Simulation summary

| formula | symmetry | functional | result |
|---|---|---|---|
| W₃MnIr₄ | #139 | r²SCAN | N(E_F) including spin-orbit coupling 0.52 per eV per atom; atomisation energy per atom including spin-orbit effects 6.73 eV per atom |
| Fe₂RhAu | #47 | r²SCAN | N(E_F) including spin-orbit coupling 0.76 per eV per atom |
| Hf₃Ru₄Al | #47 | r²SCAN | N(E_F) including spin-orbit coupling 0.27 per eV per atom; atomisation energy per atom including spin-orbit effects 6.61 eV per atom |
| TaW4Mo3 | Pmmm | r²SCAN | N(E_F) including spin-orbit coupling 0.37 per eV per atom |
| NbWB₃ | #63 | r²SCAN | N(E_F) including spin-orbit coupling 0.31 per eV per atom; atomisation energy per atom including spin-orbit effects 7.10 eV per atom |
| Ca₂Au₃Al₄Si₂ | #65 | r²SCAN | N(E_F) including spin-orbit coupling 0.32 per eV per atom |
| CoNiIr | #44 | r²SCAN | N(E_F) including spin-orbit coupling 0.97 per eV per atom; atomisation energy per atom including spin-orbit effects 5.16 eV per atom |
| NaHg₂ | #191 | r²SCAN | N(E_F) including spin-orbit coupling 0.36 per eV per atom |
| Ni₃Pt₇Cu₂ | #69 | r²SCAN | N(E_F) including spin-orbit coupling 0.80 per eV per atom; atomisation energy per atom including spin-orbit effects 4.90 eV per atom |
| HfZr₆Rh₂ | #12 | r²SCAN | N(E_F) including spin-orbit coupling 0.89 per eV per atom; atomisation energy per atom including spin-orbit effects 5.94 eV per atom |
| Hf₂AlN | #166 | r²SCAN | N(E_F) including spin-orbit coupling 0.33 per eV per atom; atomisation energy per atom including spin-orbit effects 6.21 eV per atom |
| Ti₆IrN₄ | #63 | r²SCAN | N(E_F) including spin-orbit coupling 0.50 per eV per atom; atomisation energy per atom including spin-orbit effects 6.50 eV per atom |